1. InAl3As4 [P-43m], Ge on As's site, an ordered alloy: r²SCAN with HSE06 band edges (remark: this method missed its lab check on levels) zero phonon line (electron capture at charge 0) 1.66 eV, relaxation energy (electron capture at charge 0) 0.22 eV, mean phonon energy (electron capture at charge 0) 28 meV, lower bound on the Huang Rhys factor (electron capture at charge 0) 7.7, classical barrier to nonradiative capture (electron capture at charge 0) 2.37 eV, emission width at 300 K (electron capture at charge 0) 0.26 eV
2. ordered GeSe$_{0.25}$S$_{0.75}$ [P$\bar{1}$], Se-site Bi ($\mathrm{Bi_{Se}}$), chemically ordered alloy: DD-RSH-CAM (remark: a charge may not be stable; this method missed its lab check on levels) zero phonon line (electron capture at charge 0) 1.01 eV, relaxation energy (electron capture at charge 0) 0.25 eV, mean phonon energy (electron capture at charge 0) 18 meV, lower bound on the Huang Rhys factor (electron capture at charge 0) 14.2, classical barrier to nonradiative capture (electron capture at charge 0) 0.56 eV, emission peak if radiative (electron capture at charge 0) 0.76 eV
3. Al2SbAs [P-4m2], Bi on Al's site, an ordered alloy: HSE06 hybrid DFT zero phonon line (electron capture at charge +1) 0.76 eV, relaxation energy (electron capture at charge +1) 0.14 eV, mean phonon energy (electron capture at charge +1) 30 meV, lower bound on the Huang Rhys factor (electron capture at charge +1) 4.8, classical barrier to nonradiative capture (electron capture at charge +1) 0.67 eV, emission peak if radiative (electron capture at charge +1) 0.62 eV
4. cadmium telluride CdTe, Cd-site Pb ($\mathrm{Pb_{Cd}}$): HSE06 hybrid DFT zero phonon line (electron capture at charge +1) 1.07 eV, relaxation energy (electron capture at charge +1) 0.27 eV, mean phonon energy (electron capture at charge +1) 16 meV, lower bound on the Huang Rhys factor (electron capture at charge +1) 17.3, classical barrier to nonradiative capture (electron capture at charge +1) 0.58 eV, emission peak if radiative (electron capture at charge +1) 0.79 eV